{"formula": "GaGe2Sb", "sg": "I-42d", "case": "neutral vacant Sb site, simulation box of 32 atoms", "xc": "r²SCAN+D3(BJ)", "DOS near EF (about ±0.4 eV) [states/eV per atom]": 0.184}
{"formula": "MgIrRhAl (110)", "sg": "F-43m", "case": "8.5 Å thick", "xc": "r²SCAN+SOC", "work function [eV]": 4.51}
{"formula": "CuCoTiSe4", "sg": "Imma", "xc": "PET-OMat-S (machine-learned potential)", "VRH shear modulus G [GPa]": 27.36, "Young's modulus (Voigt–Reuss–Hill average) [GPa]": 73.86, "frequency of the highest optical mode at Γ in the computed cell [cm^-1]": 276.2, "Voigt-Reuss-Hill Poisson ratio ν_VRH": 0.350, "polycrystalline longitudinal sound velocity [km s⁻¹]": 4.487, "speed of sound (shear waves, polycrystal) [km s⁻¹]": 2.156}
{"formula": "ZrGe", "sg": "Cmcm", "case": "neutral Zr vacancy, 24-atom cell", "xc": "DFT (PBEsol)", "DOS near EF (about ±0.4 eV) [states/eV per atom]": 0.402}
{"formula": "BiGaO3 (001)", "sg": "P21/c", "case": "15.1 Å thick", "xc": "hybrid DFT (HSE06)", "conduction band minimum below the vacuum level [eV]": 2.18}
{"formula": "TiV2WN2 (100)", "sg": "Imm2", "case": "5.9 Å thick", "xc": "DFT (PBEsol)", "DOS near EF (about ±0.2 eV) [states/eV per atom]": 1.075}
{"formula": "CsBC4N4", "sg": "C2/c", "case": "neutral vacant C site, simulation box of 40 atoms", "xc": "optB88-vdW", "total magnetization of the cell [μ_B]": 2, "maximum local spin moment [μ_B]": 1.697}
{"formula": "antiferrodistortive SrTiO3", "case": "As at the Ti position, on 1 of 8 sublattice sites", "xc": "AM05", "remark": "doubtful: it includes the strain energy of another functional's geometry", "substitution energy [eV]": 7.51}
{"formula": "BeO2", "sg": "Pa-3", "xc": "MACE-MPA-0 (machine-learned potential)", "ΔHf [eV atom⁻¹]": -1.34}
{"formula": "Cd3Zn2SeTe4", "sg": "Imm2", "xc": "DFT (PBEsol)", "orientationally averaged effective hole mass (harmonic average) [m_e]": 0.149, "VRH shear modulus G [GPa]": 17.38, "Young's modulus (Voigt–Reuss–Hill average) [GPa]": 46.37, "Voigt-Reuss-Hill Poisson ratio ν_VRH": 0.334, "polycrystalline longitudinal sound velocity [km s⁻¹]": 3.470}
{"formula": "TiRhGe", "case": "(11-20)-cut slab, approximately 9 Å thick, indexed in the unit cell of the ordered structure", "xc": "DFT (PBEsol)", "DOS near EF (about ±0.2 eV) [states/eV per atom]": 0.828}
{"formula": "IrRhSn", "sg": "Pnma", "xc": "SCAN", "remark": "doubtful: it includes the strain energy of another functional's geometry", "ΔHf [eV atom⁻¹]": -0.12}
{"formula": "Cd2Ta2O7", "sg": "C2/m", "xc": "mTASK", "theoretical energy band gap [eV]": 5.05, "experiment": "Cd2Ta2O7 (Fd-3m): band gap 3.35 eV"}
{"formula": "Ga3PSb2", "sg": "R3", "case": "neutral vacant Sb site (site 2 of 2), pure-element reservoirs, 24-atom supercell", "xc": "r²SCAN+D3(BJ)-ATM", "remark": "doubtful", "ΔEf [eV]": 2.26}
{"formula": "CoCu2Al4 (11-20)", "sg": "R-3m", "case": "4.1 Å thick", "xc": "r²SCAN+rVV10", "remark": "doubtful", "DOS near EF (about ±0.2 eV) [states/eV per atom]": 0.412}
{"formula": "beta-PtO2 (100)", "case": "6.7 Å thick", "xc": "DFT (LDA)", "remark": "doubtful: it includes the strain energy of another functional's geometry", "E_surf [J m-2]": 2.15}